First-principles data

We ran r²SCAN+D3(BJ)-ATM on palmierite-type O8Sr3V2 and found that its formation energy is -3.16 eV per atom. We ran MACE-MPA-0 (machine-learned potential) on barium ruthenium nitride (Ba2RuN2) (space group I4/mmm) and found that its formation energy is -0.40 eV per atom. We ran HSE on W2TaMo3 (space group P4mm) and found that its formation energy is -0.09 eV per atom. When SrIrNiB2 (space group I-4m2) is calculated with r²SCAN, the formation energy is -0.48 eV per atom. We ran r²SCAN+SOC on magnesium aluminum nitride (Mg6Al2N) (space group Fm-3m) and found that its formation energy is -0.19 eV per atom. We ran WC on lutetium indium gallium oxide (LuIn2GaO6) (space group P-6m2) (remark: doubtful: it includes the strain energy of another functional's geometry) and found that its formation energy is -2.09 eV per atom. We ran HSE on CuInPbSeTe3 (space group P1) and found that its formation energy is -0.27 eV per atom. We ran SCAN on zirconium niobium titanium silicide (Zr2NbTiSi4) (space group Pm) (remark: doubtful: it includes the strain energy of another functional's geometry) and found that its formation energy is -0.80 eV per atom. We ran DFT-LDA on cesium thallium mercury sulfide (CsTlHgS2) (space group P2/c) (remark: doubtful: it includes the strain energy of another functional's geometry) and found that its formation energy is -0.57 eV per atom. When intermetallic BaEu3Zn2 (space group P4mm) is calculated with HSE, the formation energy is -0.14 eV per atom. We ran LAK on Ag2In2Se3Te (space group C2) (remark: doubtful: it includes the strain energy of another functional's geometry) and found that its formation energy is -0.55 eV per atom. When intermetallic BaCaAu2Ag2 (space group P-3m1) is calculated with PET-OMAD-S (machine-learned potential), the formation energy is -0.47 eV per atom. We ran HSE on B2O6SiZn (space group R-3) and found that its formation energy is -2.36 eV per atom. We ran optB86b-vdW on AsBiTe3 (space group Cm) (remark: doubtful: it includes the strain energy of another functional's geometry) and found that its formation energy is -0.08 eV per atom. We ran GGA-PBEsol on LaOSe2Te (space group P4/nmm) and found that its formation energy is -1.61 eV per atom. When Sn2CSi (space group R3m) is calculated with HSE, the formation energy is 0.63 eV per atom. We ran GGA-PBEsol on intermetallic NaGaSn (space group P63/mmc) and found that its formation energy is -0.10 eV per atom. We ran r²SCAN on tin telluride (Sn4Te5) (space group I4/m) and found that its formation energy is -0.21 eV per atom. When intermetallic V3Mn6ZnCd2 (space group Cmmm) is calculated with SevenNet-0 (machine-learned potential) (remark: doubtful: it relaxed to a cell whose proportions differ from the given one's by over 8%), the formation energy is 0.08 eV per atom. We ran PET-OMat-S (machine-learned potential) on lithium copper rhodium sulfide (LiCu2Rh3S6) (space group R-3) and found that its formation energy is -0.45 eV per atom. We ran PET-MAD-S 1.6 (machine-learned potential) on ordered Ba0.375Sr0.625Sn2 (space group Pm) and found that its formation energy is -0.56 eV per atom. We ran r²SCAN on cesium barium hydride (Cs2BaH4) (space group I4/mmm) and found that its formation energy is -0.36 eV per atom. We ran GGA-PBEsol on strontium cadmium mercury arsenide (Sr4CdHgAs4) (space group Cm) and found that its formation energy is -0.94 eV per atom. We ran OFR2 on GeSiW (space group C2/m) (remark: doubtful: it includes the strain energy of another functional's geometry) and found that its formation energy is -0.08 eV per atom. We ran r²SCAN on 3C-GaP and found that its formation energy is -0.52 eV per atom. When it is measured, the formation enthalpy is -102.5 kJ/mol (cubic, 298 K). We ran PET-OMat-S (machine-learned potential) on molybdenum nitride (Mo4N3) (space group I4/mmm) and found that its formation energy is -0.26 eV per atom. When As2BiScSe4Te2 (space group Cm) is calculated with r²SCAN+rVV10 (remark: doubtful: it includes the strain energy of another functional's geometry), the formation energy is -0.55 eV per atom. We ran r²SCAN on In4Sb3As (space group P3m1) and found that its formation energy is -0.25 eV per atom. We ran r²SCAN+D3(BJ) on AgCaISe (space group R-3m) and found that its formation energy is -1.41 eV per atom. We ran r²SCAN on Sn2Pb2SSe2Te (space group Pmm2) and found that its formation energy is -0.48 eV per atom. We ran r²SCAN on Zn5SSe4 (space group I-4) and found that its formation energy is -0.87 eV per atom. When gallium aluminum arsenide (Ga2AlAs3) (space group Cmc21) is calculated with r²SCAN, the formation energy is -0.50 eV per atom.